Calculated properties

Task: estimate the HSE06 result for a thin (100)-oriented layer of Ti2Nb3Ru5 (around 13 Å thick, {211} surface in the parent cubic setting).
Answer: electronic DOS in a window of about ±0.2 eV centered on the Fermi energy 0.531 states/eV per atom

Task: estimate the r2SCAN result for the (11-20) surface plane of LiNbO3-type magnesium metatitanate [#161] (film thickness 7.6 Å).
Answer: ionization potential (IP) 7.26 eV

Task: estimate the HSE06 result for the (10-10) surface plane of iridium(III) fluoride (IrF3) [#167] (film thickness 7.1 Å).
Answer: computed band-gap energy 1.28 eV

Q: What does HSE06 give for Cs2TlTiCl6 [#148]?
A: The computed HOMO-LUMO gap is 2.716 eV and the largest single-site spin moment (m_max) is 0.880 μB.

Q: What does HISS give for the (10-10) surface plane of Hf2NiAsP [#194] (film thickness 13.0 Å)?
A: The WF is 3.90 eV.

Q: What does PBEsol give for Al5PSb3As [#8]?
A: The density ρ is 3.874 g/cm³, the ⟨d_NN⟩ is 2.494 Å, the length of lattice vector a is 21.76 Å, the b lattice parameter is 4.192 Å, the lattice constant c is 5.919 Å and the angle between the a and c axes of the conventional cell is 105.8 °.

Q: What does HSE06 give for the (1 0 1) surface plane of Ta4FePt [#124] (film thickness 5.9 Å) (remark: doubtful: it includes the strain energy of another functional's geometry)?
A: The surface energy γ is 2.84 J/m².

Task: estimate the r2SCAN result for a neutral O interstitial in Sr2AlNbO6 [I4/m] (40-atom cell, from the pure elements) (remark: doubtful).
Answer: formation energy 1.94 eV

Task: estimate the MS-B86bl result for a free-standing 2D crystal of NbSeTe [#160] (layer count 3) (remark: doubtful).
Answer: WF 5.23 eV

Task: estimate the PBEsol result for the (0 0 1) surface plane of RbFeS2 [#15] (film thickness 9.5 Å).
Answer: surface energy γ 0.55 J/m²

Q: What does PBEsol give for Ti8Ru5Ir [P1]?
A: The enthalpy of formation is -0.68 eV per atom.

Task: estimate the r2SCAN result for the (11-20) surface plane of HfTi2MoN4 [#164] (film thickness 4.4 Å).
Answer: surface energy γ 2.64 J/m²

Task: estimate the OFR2 result for a neutral vacancy on the Si sublattice (next to 2 Pd, 6 Sc and 1 Si) in Sc5Pd4Si6 [#12] (relative to the pure elements, supercell of 30 atoms) (remark: doubtful: it includes the strain energy of another functional's geometry).
Answer: formation energy 3.07 eV

Q: What does r2SCAN give for Y9AgPd5Cu3 [#8] (near configuration)?
A: The closest separation of the Ag atom pair is 3.431 Å.

Task: estimate the PBEsol result for the (10-10) surface plane of PdZn5 [#189] (film thickness 8.2 Å).
Answer: surface energy γ 1.11 J/m²

Q: What does optPBE-vdW give for Mg2Cd3Se2Te3 [#119]?
A: The computed band-gap energy is 1.11 eV.

Q: What does PBEsol+DMFT give for ordered Zr0.25Ti1.75O [#156]?
A: The largest lasting magnetic moment of any d shell in the paramagnetic regime is 0.105 μB, the max. instantaneous d moment is 1.574 μB and the mass enhancement m*/m is 1.208.

Task: estimate the r2SCAN result for a Mo atom occupying a vanadium lattice site in VRu2Si [#123] (1 out of 8) (remark: doubtful).
Answer: length of lattice vector a 4.174 Å, lattice constant c 2.974 Å, ⟨d⟩ from the doped site to its 8 NNs 2.600 Å and change in cell volume per atom 0.939 %

Q: What does LAK give for BaMgRu2O8 [I-4]?
A: The net magnetization is 0.17 μ_B/atom.

Q: What does r²SCAN+SOC give for the (0 1 0) surface plane of YTaN2 [#62] (film thickness 4.8 Å)?
A: The electronic DOS in a window of about ±0.2 eV centered on the Fermi energy is 0.513 states/eV per atom.

Task: estimate the HSE12s result for MgIrRhAl [F-43m].
Answer: electronic DOS in a window of about ±0.2 eV centered on the Fermi energy 0.210 states/eV per atom and mean carrier speed at the Fermi energy 11.51 10⁵ m/s

Q: What does r2SCAN give for the (0 0 1) surface plane of V4AlSe8 [#216] (film thickness 10.1 Å)?
A: The ⟨d_NN⟩ is 2.411 Å, the slab thickness between the outermost nuclei is 8.191 Å and the shortest nearest-neighbor distance is 2.332 Å.

Task: estimate the MACE-MPA-0 (machine-learned potential) result for a neutral Co-on-B antisite defect in Co8NiB2Si4 [#121] (relative to the pure elements, supercell of 30 atoms).
Answer: formation energy 2.43 eV

Q: What does vdW-DF-cx give for the (10-10) surface plane of Ru2Ir [#164] (film thickness 9.4 Å) (remark: doubtful: it includes the strain energy of another functional's geometry)?
A: The surface energy γ is 3.49 J/m².

Task: estimate the r2SCAN result for a Cr atom occupying a vanadium lattice site in NbVAl2 [#123] (25% Cr substitution).
Answer: length of lattice vector a 3.901 Å, lattice constant c 4.094 Å, ⟨d⟩ from the doped site to its 12 NNs 2.815 Å and change in cell volume per atom 1.153 %

Q: What does optB88-vdW give for the (010) surface of Ag2Cu3In [Cm] (7.6 Å film)?
A: The WF is 4.19 eV.

Task: estimate the AM05 result for CaZnCdTeO6 [#146] (remark: doubtful: it includes the strain energy of another functional's geometry).
Answer: mixing enthalpy with respect to R3 CaZn2TeO6 and R3 CaCd2TeO6 30.90 meV atom⁻¹

Q: What does r²SCAN+D3(BJ) give for an As atom occupying a Se lattice site in IrPS3Se [#2] (1 out of 6)?
A: The length of lattice vector a is 5.783 Å, the b lattice parameter is 6.839 Å, the lattice constant c is 6.843 Å, the ⟨d⟩ from the doped site to its 3 NNs is 2.387 Å and the change in cell volume per atom is -0.912 %.

Task: estimate the PBEsol result for the (1 0 0) surface plane of ScHfTi2Sb2 [#107] (film thickness 7.9 Å).
Answer: electronic DOS in a window of about ±0.2 eV centered on the Fermi energy 1.368 states/eV per atom

Q: What does r²SCAN+SOC give for a neutral Al-on-Zr antisite defect in Zr2TiAl3 [#194] (supercell size: 36 atoms)?
A: The electronic DOS in a window of about ±0.4 eV centered on the Fermi energy is 0.788 states/eV per atom.

Q: What does TM give for a neutral vacancy on the Ca sublattice in Ca4InSb [#123] (relative to the pure elements, supercell of 24 atoms) (remark: doubtful: it includes the strain energy of another functional's geometry)?
A: The formation energy is 1.79 eV.

Q: What does r²SCAN+SOC give for the (10-10) surface plane of palladium(II,IV) fluoride (PdF3) [#150] (film thickness 6.3 Å)?
A: The electron affinity χ is 8.00 eV.